First-principles data

| Compound | Space group | Case | Functional | Remark | Electron band mass [mₑ] |
|---|---|---|---|---|---|
| K1 Li1 Nb2 Se4 | #164 | - | GGA-PBEsol | - | 0.78 |
| Mg4 O5 Zn1 | #71 | - | GGA-PBE | - | 0.35 |
| Mo1 O9 W2 | #65 | - | GGA-PBE | doubtful | 0.23 |
| MgGaAlSe4 | I-4 | at 4 GPa | r²SCAN+D4 | doubtful | 0.92 |
| CdZnBr4 | P2/m | - | GGA-PBE | - | 0.26 |
| Pb2HfTiO6 | I4mm | - | GGA-PBEsol | doubtful | 0.86 |
| cubic potassium hexabromostannate | - | +1.6% biaxial (001) strain at constant perpendicular cell length | GGA-PBEsol | - | 0.31 |
| Al2 Bi1 La1 O6 | #155 | - | GGA-PBE | - | 0.33 |
| BaPbZr2O6 | Pmm2 | +3% biaxial strain in the (001) plane | LDA | doubtful | 0.72 |
| Ag1 Rb5 Te3 | #189 | pressurized to 1 GPa | GGA-PBEsol | - | 0.24 |
| LaYBr3Cl3 | P-6 | - | r²SCAN | - | 2.54 |
| Cd1 O6 Ta1 V1 | #2 | ordering with P-1 symmetry, 67% of pairs unlike | r²SCAN | doubtful | 3.14 |
| Bi2 Ga1 In1 O6 | #187 | - | r²SCAN | - | 0.40 |
| CdZn4S5 | R3m | +1.5% shear strain between [0001] and [1-100] | GGA-PBEsol | - | 0.16 |
| B2 N1 P1 | #187 | - | r²SCAN+rVV10 | - | 0.12 |
| Ga1 Mg1 O4 Sc1 | #74 | in the MgGaAlO4 lattice | LDA | - | 0.41 |
| Ag2BrI | C2/m | +2.4% shear strain between [010] and [100] | GGA-PBE | - | 0.18 |
| Bi1 K1 O6 Sn2 | #123 | - | mBJ | - | 0.40 |
| Pb4 S3 Se2 Sn1 | #107 | - | r²SCAN | doubtful: the gap is so narrow that the bands may be inverted | 0.21 |
| tetragonal bismuth oxybromide | - | +2.4% biaxial (001) strain at constant perpendicular cell length | r²SCAN | - | 0.37 |
| Ba2 O6 Pb1 Ti1 | #225 | - | GGA-PBEsol | - | 0.37 |
| Au1 Ba1 F1 Te1 | #129 | - | PW91 | - | 0.35 |
| K1 Li1 O6 Ta2 | #146 | +2.4% biaxial (0001) strain at constant perpendicular cell length | GGA-PBE | - | 0.82 |
| HfGe5N8 | I-4 | - | r²SCAN | - | 0.23 |